1. reaction Ru(CH2CHCHCH2)(PhEt)* → Ru(cyclo[C(CH2CH2)CHCHCHCHCH])(CH2CHCHCH2)* + H* on Ru(10-15), PhEt: ethylbenzene: rev-vdW-DF2 (remark: DFT didn't follow the whole path; further bonds break past the saddle) C-H distance in the transition state (breaking bond) 1.57 Å, magnitude of the transition state's imaginary frequency (rigid slab) 876 cm-1, net Bader charge on the adsorbate in the transition state -0.81 e, zero-point correction to the forward barrier -0.21 eV